DFT results

AlCl3 adsorbed on bare Pt(111), coverage 0.94 per nm², intact | r²SCAN+rVV10 | shortest interfacial Cl-Pt bond, adsorbate Cl to substrate Pt: 2.47 angstrom | shortest interfacial Al-Pt bond, adsorbate Al to substrate Pt: 2.40 angstrom | largest Δr(Al–Cl) upon adsorption: 0.160 angstrom